{"formula": "elementary step C₂H₄* → 2CH₂* on the Cu(111) surface", "xc": "RPBE//rev-vdW-DF2", "remark": "the saddle has no imaginary mode on a rigid slab; the reactant is unbound in this method, so this means little", "energy barrier for the surface reaction from the adsorbed initial state [eV]": 1.99}
{"formula": "free-standing (001) slab of polar orthorhombic (Pca21) Hf₀.₅Zr₀.₅O₂ with 6 cation layers", "case": "polar axis c, Hf and Zr in alternate planes, 1×2 cell, with 2 × (OH⁻ added on the positive face and H⁺ added on the negative face), doped with 1 Sr for Hf and 1 O vacancy per 53 Å² cell, dopants in the outermost cation layer at the polarization's negative face", "xc": "PBEsol on r2SCAN+rVV10 geometries", "remark": "not checked against measurements; sensitive to the arrangement of H", "dopant-induced shift in the vacuum-level step ΔE_vac (P+ surface minus P− surface) [eV]": -0.72}
{"formula": "Si₃N₄/Al₀.₂₅Ga₀.₇₅N stack with interfaces on the polar Al₀.₂₅Ga₀.₇₅N faces", "case": "N atom (bonded to 1 N at 1.61 Å and 3 Si at 1.74 to 1.99 Å; 1.6 Å from the defect's centre; 4.7 Å into the amorphous Si3N4 from the interface at the metal face (0001) of Al0.25Ga0.75N) at an N dangling bond (backed by two Si) (charge +1; 3.5 Å into the amorphous Si3N4 from the interface at the metal face (0001) of Al0.25Ga0.75N) in a stack", "xc": "HSE06 ΔSCF", "remark": "atoms' shifts narrowly missed their lab check; one small model of the interface", "N 1s BE shift vs. the same atom without the defect [eV]": 2.87}
{"formula": "amorphous In-Ga-Zn oxide (In:Ga:Zn = 4:2:3)", "case": "O atom (bonded to 2 In, 1 Ga and 1 Zn; 3.72 Å from the defect) at an O vacancy holding two H (charge 0; as two H on metals; the missing O was bonded to 4 In; nearest metals In at 2.1 Å, In at 2.2 Å, In at 2.6 Å, In at 2.6 Å and In at 3.3 Å)", "xc": "r²SCAN", "remark": "such values missed their lab check; a learned potential made the glass", "¹⁷O QCC (C_Q) [MHz]": 3.28, "EFG asymmetry parameter η": 0.50}
{"formula": "amorphous In-Zn oxide (In:Zn = 1:2)", "case": "Zn atom (bonded to 4 O; 2.79 Å from the defect) at interstitial H (charge -1; as H on metal; nearest metals Zn at 1.6 Å, In at 1.9 Å, Zn at 2.7 Å, Zn at 2.8 Å and Zn at 2.8 Å)", "xc": "r²SCAN", "remark": "such values missed their lab check; a learned potential made the glass; the structure isn't a minimum in HSE06; usually not the lowest form at this charge", "⁶⁷Zn quadrupolar coupling constant C_Q [MHz]": -18.0, "EFG asymmetry parameter η": 0.83}
{"formula": "C (carbon)", "sg": "Fd-3m, cubic", "case": "F(C) center, spin-1/2 defect with charge +2 in a roughly C_3v configuration", "xc": "DD-PBE0 on HSE06 geometries", "total spin population on the C atoms [electrons]": 0.94, "total spin population on the F atoms [electrons]": 0.06}
{"formula": "dissociation of gas-phase NFCl₂⁺ into NFCl⁺ and Cl", "xc": "ωB97M-V//ωB97X-D3(BJ)", "remark": "not checked against measurements", "ΔE_diss(0 K) [eV]": 1.95}
{"formula": "B₂H₆ on the bare surface of amorphous InGaZnO₄", "case": "adsorbed as the whole molecule, 0.86 per square nanometre", "xc": "RPBE-D3//r2SCAN+rVV10", "remark": "not checked against measurements; one small patch, and a learned potential made the glass; at best metastable, as a reacted form is lower in r2SCAN+rVV10", "adsorption energy, negative when adsorption is favourable [eV]": -0.63}
{"formula": "Si(111), with one Cl on each top Si atom, after replacing 0.9 Cl per nm² by F", "case": "1.15 nm² cell", "xc": "r2SCAN+rVV10", "remark": "from a provisional projection", "mean ICOHP per F–Si bond, added F with 1 Si neighbours [eV]": -8.11, "avg. F-Si bond order from ICOBI, added F on 1 Si": 0.67}
{"formula": "MoSi₂ (molybdenum disilicide)", "sg": "I4/mmm, tetragonal", "case": "C11b structure, under hydrostatic tensile stress", "xc": "RPBE", "stress under hydrostatic tension at 0.8% mean linear strain [GPa]": 4.47, "stress under hydrostatic tension at 2% mean linear strain [GPa]": 10.3, "stress under hydrostatic tension at 4% mean linear strain [GPa]": 17.8, "stress under hydrostatic tension at 6% mean linear strain [GPa]": 23.1, "stress under hydrostatic tension at 8% mean linear strain [GPa]": 26.7, "stress under hydrostatic tension at 10% mean linear strain [GPa]": 28.9}
{"formula": "a-InGaZnO (In:Ga:Zn = 1:3:6)", "case": "In atom (bonded to 5 O and 1 H; to 6 O without the defect; 1.92 Å from the defect) at an O vacancy holding one H (charge -1; as H on metal; the missing O was bonded to 1 In, 2 Ga and 1 Zn; nearest metals Ga at 1.7 Å, Ga at 1.7 Å, Zn at 1.9 Å, In at 2.6 Å and Ga at 3.2 Å)", "xc": "r²SCAN", "remark": "such values missed their lab check, which had only other elements; a learned potential made the glass; metals trap two of the electrons, and in HSE06 such forms are almost never as stable as charge +1", "¹¹⁵In nuclear quadrupole coupling constant (C_Q) [MHz]": -236, "EFG asymmetry parameter η": 0.51}
{"formula": "substitutional F at the O site in amorphous In₂O₃", "case": "EF = E_CBM, μ referenced to ½F₂ and ½O₂", "xc": "DD-PBE0", "remark": "a learned potential made the glass; not checked against measurements; some sites trap no further electrons", "standard deviation of the defect formation energy across sites (q = +1) [eV]": 0.34}
{"formula": "dissociation of SiCl₂N(C(CH₃)(NCH(CH₃)₂))(CH(CH₃)₂)* into SiClN(C(CH₃)(NCH(CH₃)₂))(CH(CH₃)₂)* and Cl* on Ni-terminated δ-Ni₂Si(100) (b < a < c setting)", "xc": "rev-vdW-DF2", "remark": "not checked against measurements", "surface reaction energy ΔE, each adsorbate in its own cell [eV]": -0.48}
{"formula": "NiAl (nickel monoaluminide)", "sg": "Pm-3m, cubic", "case": "oxygen atoms inserted at random interstitial positions, N_defects/N_sites = 2.8/100", "xc": "r2SCAN on PBEsol geometries", "remark": "not fully relaxed", "rough proportion of the projected density of states (PDOS) at the Fermi energy due to nickel [%]": 90, "rough proportion of the projected density of states (PDOS) at the Fermi energy due to aluminum [%]": 8, "rough proportion of the projected density of states (PDOS) at the Fermi energy due to oxygen [%]": 1}
{"formula": "pristine Mo(110)", "case": "reaction Mo-[C3H7Si]* + MoCl5 → Mo-MoCl4* + [C3H7Si]Cl at a full inhibitor layer of trichloro(propyl)silane (bound by Si(nPr)Cl3 → SiC3H7* + 3 Cl*; 2.0 per nm²), simulation cell cross-section 1.54 nm²", "xc": "rev-vdW-DF2//r2SCAN+rVV10", "remark": "not checked against measurements; other bonds change too", "net reaction energy with reactants and products at infinite separation [eV]": 0.20}
{"formula": "gaseous Al(CF3)Cl2", "case": "name: dichloro(trifluoromethyl)aluminium", "xc": "binary-encounter-Bethe (BEB) theory on Hartree-Fock orbitals with an ωB97M-V threshold", "remark": "not checked against measurements", "ionization rate constant Kiz for Maxwellian electrons at Te = 2 eV [m³/s]": 8.9e-17, "ionization rate constant Kiz for Maxwellian electrons at Te = 3 eV [m³/s]": 1.1e-15, "ionization rate constant Kiz for Maxwellian electrons at Te = 5 eV [m³/s]": 9.8e-15, "ionization rate constant Kiz for Maxwellian electrons at Te = 10 eV [m³/s]": 6.4e-14}
{"formula": "gaseous WOCl2", "case": "partial pressure 10 Pa in 100 Pa of N₂", "xc": "unimolecular rate theory on PBE0-D3(BJ)", "remark": "the same calculation in ωB97M-V missed its lab check on main-group rates; a ground state's spin is unsure", "log k upper limit (base 10, k in s⁻¹) for total one-step unimolecular decomposition at 100 °C": -48.4, "log k upper limit (base 10, k in s⁻¹) for total one-step unimolecular decomposition at 200 °C": -35.5, "log k upper limit (base 10, k in s⁻¹) for total one-step unimolecular decomposition at 300 °C": -27.1, "log k upper limit (base 10, k in s⁻¹) for total one-step unimolecular decomposition at 400 °C": -21.3}
{"formula": "V_O near the a-Hf₀.₅Zr₀.₅O₂/a-SiO₂ interface", "case": "0.3 Å into the amorphous Hf0.5Zr0.5O2 from interface 1, total charge +1, reaction: H in the O vacancy → the vacancy + H on a nearby anion", "xc": "HSE06 + transition-state theory with a kT/h prefactor", "remark": "one path at one site in one model; an end point may not be fully relaxed; not checked against measurements", "lg(kf/s⁻¹), ZPE-corrected, at 125 °C": -12.7, "lg(kf/s⁻¹), ZPE-corrected, at 400 °C": -2.0}
{"formula": "gas-phase reaction In(dmap)3 + H2O → In(OH)(dmap)2 + Hdmap", "case": "dmap: 1-dimethylamino-2-propoxo", "xc": "transition-state theory on ωB97M-V//PBE0-D3(BJ)", "remark": "not checked against measurements; the saddle lies below the separated products; the reactants first form a complex; the barrier from the reactants' complex may be much higher", "log10 of the reaction frequency per molecule (s⁻¹) in 100 Pa of co-reactant at 200 °C": 3.2, "log10 of the reaction frequency per molecule (s⁻¹) in 100 Pa of co-reactant at 300 °C": 3.0, "log10 of the reaction frequency per molecule (s⁻¹) in 100 Pa of co-reactant at 400 °C": 2.8}
{"formula": "clean (100)-oriented TiN surface", "case": "reaction [C4H9S]* + W(CO)6 → [C4H9S]W(CO)5* + CO at a full inhibitor layer of butanethiol (bound by BuSH → C4H9S* + ½ H2; 5.6 per nm²), less one molecule per cell,, simulation cell cross-section 1.78 nm²", "xc": "r2SCAN+rVV10", "remark": "an unconfirmed saddle; the reference layer relaxed to a lower form", "interatomic distance between the reacting tungsten and sulfur atoms at the transition state [Å]": 3.10, "interatomic distance between the reacting tungsten and carbon atoms at the transition state [Å]": 2.64}
{"formula": "Si₀.₅Ge₀.₅(100)-(2×1):H with one H per dimer atom", "case": "C atom (bonded to 3 H and N; one of 2 alike) of intact adsorbed 1,3-dimethylimidazol-2-ylidene, adsorbate coverage of 0.82 per nm²", "xc": "PBEsol ΔSCF on r2SCAN+rVV10 geometries", "remark": "not checked against measurements; one random arrangement of the alloy; at best metastable, as a reacted form is lower; a bond of the surface opens", "core-level C 1s binding-energy shift (relative to C bonded to 3 H and N in gaseous IMe) [eV]": -0.23}
{"formula": "heavily boron-doped 3C-SiC (F-43m, doping concentration 3.0×10²¹ cm⁻³, 6.25% Si-site substitution)", "case": "neutral dopants on a regular lattice, r2SCAN cell of the dopant-free crystal, SOC off", "xc": "HSE06 on r2SCAN geometries", "remark": "not checked against measurements", "folding-corrected band slope dE/dk at the Fermi surface relative to the undoped band's": 1.04, "retained spectral weight (unfolded band, Fermi surface) [%]": 90, "proportion of the band's wavefunction weight on B sites at E = EF [%]": 3.4, "host band weight on the substitution site before doping (at the Fermi surface) [%]": 1.8}
{"formula": "MgF₂ (110)", "case": "reaction Mg* + F* + Ga(NMe2)3(g) → Mg(NMe2)* + GaF(NMe2)2(g) at a top Mg atom (originally bonded to 5 F), 1.58 nm^2 surface supercell", "xc": "r2SCAN+rVV10", "remark": "not checked against measurements", "energy change on ligand uptake [eV]": 1.76}
{"formula": "gas-phase formation of Al(NH₂NH)(CH₃)Cl and CH₄ from Al(CH₃)₂Cl and N₂H₄ by protonolysis", "xc": "ωB97X-D3(BJ)", "reaction entropy change ΔS at 298 K and a pressure of 1 bar [J/(mol K)]": -35.4, "ΔZPE of reaction [kJ mol⁻¹]": -0.7}
{"formula": "the gas-phase dissociation ReOF2⁻ → ReOF⁻ + F", "xc": "ωB97M-V//ωB97X-D3(BJ)", "remark": "not checked against measurements; a ground state's spin is unsure", "ΔE_diss(0 K) [eV]": 4.89}
{"formula": "polar orthorhombic hafnia", "sg": "Pca2₁, orthorhombic", "case": "Ti(Hf) center, N↑ − N↓ equivalent to 1 μB at q = +1 and 0 μB at q = 0", "xc": "HSE06 + one-dimensional multiphonon theory", "remark": "the same atoms are lower as another defect; from an extrapolated curve; near or past the s-wave limit, so it only shows fast capture; such values missed their lab check badly, and real capture can be far faster", "direct multiphonon hole capture cross-section at 300 K, charge state 0 [cm²]": 1.5e-15, "direct multiphonon hole capture cross-section at 150 K, charge state 0 [cm²]": 5.9e-16, "direct multiphonon hole capture cross-section at 450 K, charge state 0 [cm²]": 2.4e-15, "Cp (300 K, direct multiphonon capture, defect charge q = 0 before capture) [cm³/s]": 9.2e-09, "activation energy of the hole capture cross section near 300 K for charge state 0 [eV]": 0.04}
{"formula": "a-InGaZnO (In:Ga:Zn = 1:3:2)", "case": "O atom (bonded to 2 Ga and 2 Zn; 3.57 Å from the defect) at an O vacancy (charge +2; the missing O was bonded to 2 In and 1 Ga; nearest metals Ga at 2.0 Å, Ga at 2.4 Å, In at 2.4 Å, In at 3.0 Å and Ga at 3.0 Å)", "xc": "LAK on r2SCAN geometries", "remark": "such values missed their lab check; a learned potential made the glass; includes a lasting rearrangement of the glass", "¹⁷O QCC (C_Q) [MHz]": 1.92}
{"formula": "wurtzite aluminum nitride", "case": "nearest-neighbor Hᵢ–Hᵢ pair, ground-state configuration in each charge state", "xc": "HSE06", "remark": "not checked against measurements", "defect relaxation volume for q = 0 [Å3]": 4.6, "dE_f/dε for biaxial strain in the (001) plane, tension positive, q = 0 [meV/%]": -82, "dE_f/dε (uniaxial stress ∥ [100], tensile ε > 0, q = 0) [meV/%]": -29}
{"formula": "SiGe (F-43m) with Sn on 3.12% of the Ge sites (7.3×10²⁰ cm⁻³)", "case": "ordered alloy, periodic array of neutral dopants, at the undoped r2SCAN lattice, no spin-orbit coupling", "xc": "LAK on r2SCAN geometries", "remark": "not checked against measurements", "conduction electron group velocity as a fraction of the undoped band's at the filling level for one electron per dopant atom, corrected for folding by the dopant superlattice": 1, "unfolded conduction band (CB) weight at the Fermi level for an electron density equal to the dopant density [%]": 98, "Sn character of the CB (at EF for 1 e⁻ per dopant) [%]": 1.7, "fraction of the conduction band on the replaced host atom prior to doping, at the filling level for one electron per dopant [%]": 1.7}
{"formula": "Pd₂Al₃", "sg": "P-3m1, trigonal", "case": "Va(Al) center", "xc": "RPBE + transition-state theory with r2SCAN vibrations", "remark": "the same calculation in r2SCAN missed its lab check on diffusion in compounds", "log₁₀ of the defect's own diffusivity parallel to c (cm²/s, not multiplied by defect concentration) at 300 °C": -9.7}
{"formula": "Cl on the Sc site at the coincidence interface between Al₃Sc(111) and Ti-terminated TiN(111)", "case": "one solute atom per 0.87 nm², with TiN strained -3.4% and -3.4% to fit a 1:4 surface-cell match at 0° rotation", "xc": "r²SCAN", "remark": "not checked against measurements; an idealized interface, with no sites tried inside the TiN; the conductor would break within itself first", "E_seg^surf for solute left on TiN after separation (reference: substitutional site in bulk Al₃Sc, negative if bound) [eV]": -4.35}
{"formula": "a-Si₃N₄ with 4.3 NH₂/nm² and 4.3 NH/nm²", "case": "reaction [C5H7O2]* + Ti(NMe2)4 → NMe2* + [C5H7O2]Ti(NMe2)3 (Ti(NMe2)4 = tetrakis(dimethylamido)titanium) at a full inhibitor layer of acetylacetone (enol) (bound by Hacac + NH2* → C5H7O2* + NH3; 3.4 per nm²), simulation cell cross-section 1.16 nm²", "xc": "rev-vdW-DF2//r2SCAN+rVV10", "remark": "not checked against measurements; from a constrained structure, not a true saddle; its edge-sharing tetrahedra may be unusually reactive; one patch of a glass that a learned potential made; the slab has a lower form", "apparent activation energy relative to the separated reactants [eV]": 4.77, "activation barrier relative to the adsorbed state [eV]": 5.44}